{"compound": "CoNiSnSi", "space_group": "No. 99", "system": "-1% equibiaxial strain in (001)", "method": "AM05", "remark": "doubtful", "electronic density of states near the Fermi level (within about 0.2 eV) [states/eV per atom]": 0.550}
{"compound": "B1 AgF", "method": "GGA-PBEsol", "remark": "doubtful", "electronic density of states near the Fermi level (within about 0.2 eV) [states/eV per atom]": 0.240}
{"compound": "NaGe", "space_group": "No. 227", "method": "DFT-LDA", "remark": "doubtful", "electronic density of states near the Fermi level (within about 0.2 eV) [states/eV per atom]": 0.330}
{"compound": "HfZrGe2Si2", "space_group": "C2", "system": "on the lattice of HfTiGe2Si2", "method": "GGA-PBE", "electronic density of states near the Fermi level (within about 0.2 eV) [states/eV per atom]": 0.305}